Formula & Space group & Functional & Remark & Calculated bandgap energy [eV] \\
\hline
Ca2MoInN & P4/mmm & mBEEF & doubtful: the cell isn't fully relaxed & 0.00 \\
Zr$_2$AgAl & I4/mmm & PBEsol & - & 0.00 \\